DFT results

formula & theory & most positive stable charge state [e] & smallest stable q (signed) [e] \\
\hline
Al on Te's site in free-standing monolayer 2H-MoTe2 & dielectric-dependent range-separated hybrid r2SCAN & 1 & -1 \\